We ran r²SCAN on Zr5N2 [C2/m] and found that its E_form is -1.16 eV/atom.
We ran r2SCAN+rVV10 on Ge3SiTe4 [R3m] and found that its E_form is 0.03 eV/atom.
We ran revTPSS on HfZr3N4 [P-3m1] and found that its E_form is -1.88 eV/atom.
When Nb2Co3Ga2 [R3m] is calculated with PBEsol, the E_form is -0.35 eV/atom.
We ran r2SCAN+rVV10 on Ag2Br3 [R-3c] and found that its E_form is -0.35 eV/atom.
When ZnAl2GeN4 [Pmn21] is calculated with r2SCAN+rVV10, the E_form is -1.04 eV/atom.
When MgAl2SiN4 [Pmn21] is calculated with r²SCAN, the E_form is -1.50 eV/atom.
When Ca3MgH2 [Cmcm] is calculated with r²SCAN, the E_form is -0.29 eV/atom.